Computed values

| formula | system | functional | remark | XPS chemical shift of Ti 2p3/2 from the substrate component [eV] |
|---|---|---|---|---|
| bare TiN(100) | surface Ti atom (bonded to 5 N, and to Cl of the adsorbate; 0.1 Å below the adsorbate-free surface's top heavy atom; one of 5 alike) beside the adsorbed product of the step SiCl3* → SiCl2* + Cl* (earlier: Si2Cl6 dissociates at its bond to SiCl3; SiCl3 = trichlorosilyl), coverage 0.86 per nm² | PBEsol ΔSCF on r2SCAN+rVV10 geometries | its lab check passed, but had no case like this; the program warned about the relaxation's electronic state; the product may have lower forms | 0.13 |
| hydroxylated anatase TiO2(001), with 4.7 terminal OH per nm² | surface Ti atom (bonded to 6 O; 1.5 Å below the adsorbate-free surface's top heavy atom) beside intact adsorbed ClF3, coverage 0.78 per nm² | PBEsol ΔSCF on r2SCAN+rVV10 geometries | its lab check passed, but had no case like this; the real surface's full reconstruction is left out; partly dissociated, with a bond stretched by over 18%; less sure for a transition metal in a compound | -0.02 |